Calculated properties

1. polar o-phase (Pca21) Hf0.5Zr0.5O2 (111) layer between two grounded Ir (111) contacts, 6 cation planes thick, ordered alloy, fcc Ir strained to fit the film, abrupt single-domain model, polarization counted from cubic fluorite, polarized from bottom to top, with one O vacancy just under cation plane 3 from the bottom (by its place in the cubic fluorite), on a site that is threefold in the bulk, one per 45 Å², neutral cell: r2SCAN+rVV10 (remark: not checked against measurements; includes a local reversal of the film's polarization) vacancy formation energy (relative to O2 at 0 K, uncorrected) 5.96 eV
2. aqueous oxidation of the Si-Sb bond of SiH2(OH)-SbH2 (a cluster model of antimony-doped silicon) by HO2⁻, microsolvated by 3 additional H2O, c(etchant) = 1 mol/L, oxidation in multiple steps: LC-ωPBE-D3(BJ)/SMD//B3LYP-D4 (remark: this method missed its lab check; the change with temperature is unreliable) log10 of the Eyring rate per bond in s⁻¹ (80 °C, 1 mol/L of etchant) 3.7
3. In-Zn-O in the amorphous phase (In:Zn at. ratio 1:5), O atom (bonded to 2 In and 2 Zn; 2.81 Å from the defect) at an O vacancy holding one H (charge +1; as H on metal; the missing O was bonded to 2 In and 2 Zn; nearest metals Zn at 1.9 Å, In at 2.2 Å, In at 2.4 Å, Zn at 2.7 Å and Zn at 3.6 Å): LAK on r2SCAN geometries (remark: such values missed their lab check; a learned potential made the glass) quadrupole coupling C_Q of ¹⁷O -3.01 MHz
4. paratellurite (TeO2), Pt_Te: DD-RSH-CAM (remark: spin-orbit coupling matters here, and is left out; less sure for a partly filled d or f shell; the host's gap may be too wide) transition level above valence band (0/-1) 1.29 eV, transition level below conduction band (0/-1) 3.68 eV, transition level above valence band (-1/-2) 1.97 eV, transition level below conduction band (-1/-2) 3.00 eV
5. clean GaSb(110) surface, reaction GeH4(g) → GeH3* + H* (dissociative adsorption; GeH3 goes to the Ga atom and H to the Sb atom) at two bonded surface atoms (bare Ga and bare Sb), 1.58 nm² simulation cell: ωB97M-V//r2SCAN+rVV10 (remark: not checked against measurements) adsorption energy before reaction (negative if bound) -0.38 eV, reaction energy (from the separated reactants to the product) -0.09 eV, reaction energy (from the separated reactants to the product, at the best site found) -0.71 eV
6. monoclinic HfO2, nearest-neighbor La_Hf–W_Hf pair, charge +2, spin 1/2, about C1 symmetry, nucleus: Hf with 7 O at 2.00 to 2.57 Å, 2.19 Å from the atom with the most spin: r2SCAN on HSE06 geometries (remark: the isotropic part lacks core polarization) isotropic ¹⁷⁷Hf hyperfine coupling a -22.6 MHz, axial ¹⁷⁷Hf hyperfine coupling b (A∥ = a + 2b) 0.98 MHz
7. H–Si(100)(2×1) with one Si–H bond per dimer atom, band of the symmetric Al-C stretch of CH3 bonded to Al (one mode per cell) at the reacting site after the step Si-H* + AlMe3 → Si-AlMe2* + CH4, slab model with a cell area of 1.2 nm²: PBEsol (remark: not checked against measurements; the product may have lower forms) infrared intensity (per cell, field normal to the surface) 9.8 km/mol
8. alpha-Al2O3 [R-3c], Ca on Al's site next to Cl on O's site, charge +1, spin 1/2, about C1 symmetry, nucleus: O with 4 Al at 1.87 to 2.22 Å and 1 O at 2.09 Å, with the most spin: r2SCAN on HSE06 geometries quadrupole coupling eQVzz/h of ¹⁷O -7.73 MHz, net spin on the atom (in its Voronoi cell) 0.478 electrons
9. tetragonal (P42/nmc) Hf0.5Zr0.5O2 with uncompensated vacancies on 3.12% of the O sites, clamped to the polar phase's (001) plane at -2% biaxial strain, in its own lowest orientation, one quasi-random Hf16Zr16O62 cell: r2SCAN+rVV10 effective coordination number of Hf 6.5, mean bond length of Hf 2.130 Å, effective coordination number of Zr 6.4, mean bond length of Zr 2.152 Å, effective coordination number of O 3.3, mean bond length of O 2.140 Å
10. 4H-SiC [P63mc, #186], nearest-neighbor Sc_Si–Sc_Si pair, kk configuration on Si sites, total magnetic moment 1 μ_B for q = -1 and 0 μ_B for q = -2: HISS (remark: the pair isn't bound at some charges; such barriers missed their lab check, and real ones can be far lower) classical capture barrier from the configuration-coordinate curves (electron capture at charge -1) 2.33 eV, Marcus capture barrier (electron capture at charge -1) 2.41 eV, Marcus capture barrier (hole capture at charge -2) 0.37 eV
11. O interstitial in an amorphous In-Ga mixed oxide (In:Ga = 3:1 by moles of metal), where at net charge 0 the defect is a peroxide dumbbell, its two O ends bound to In at 2.09/2.23 Å and 2.20/2.22 Å respectively: DD-PBE0 (remark: a learned potential made the glass; not checked against measurements, and a related check on crystals missed; a single hole may be bound too weakly; one site in one model) transition level below conduction band (-1/-2) 1.36 eV
12. initially bare Cu(111), then modified (added H: 1.5 per nm²), recoil ejection of H from the surface, kick along the outward normal to the H atom, which has 3 H-Cu bonds to the surface and is outermost, 0.66 nm² cell at 0 K: r2SCAN mean length of its H-Cu bonds to the surface (before the kick) 1.73 Å, Bader charge of the kicked H (before the kick) -0.27 e, mean Bader charge of the Cu bonded to it (before the kick) 0.07 e